Calculated properties

With ωB97M-V/SMD//B3LYP-D4, we obtain for the aqueous cleavage of the Si-C bond of Si(OH)3-C(SiH3)3 (a cluster model of SiC or SiCO) by acid hydrolysis with H3O⁺ (3 further explicit waters, etchant at 1 mol/L, associative path) (remark: this method missed its lab check; a structure keeps a stray imaginary mode; probably too high, as the hydronium must stay beside the bond) an electronic energy of INT (adduct) relative to infinitely separated reactants of 21.3 kJ mol⁻¹.
With ωB97M-V/SMD//B3LYP-D4, we obtain for hydrolytic cleavage of the gallium–phosphorus bond of the GaP model compound Ga(OH)2(H2O)-PH2 by H3O⁺ in aqueous acid (1 M etchant, +2 explicit H2O, hydrolytic cleavage) (remark: this method missed its lab check; a structure keeps a stray imaginary mode; includes the metal's uptake of water; the metal may hold too few waters) an electronic energy of the intermediate relative to the separated reactants (with the bond whole and no new group other than water on the metal) of -55.2 kJ/mol.